Calculated properties

With r²SCAN, we obtain for Ca2NiF6 (Cmce) a largest spin moment on one atom of 1.770 μB.